Simulation summary

Compound; Symmetry; System; Method; Lattice parameter a [Å]; Cell parameter along the c axis [Å]; Theoretical density [g cm⁻³]; Mean nearest-neighbour distance [Å]; Shortest La–neighbor distance in the first coordination shell [Å]; Maximum distance from La to its first-shell neighbors [Å]
LaLuAl2O6; P4/mmm; at 4 GPa; DFT (PBE); 5.270; 3.709; 7.479; 2.010; 2.635; 2.664